- Pb2AgCuS2F2 [P-4m2]: optB88-vdW conduction-band effective mass 0.85 m0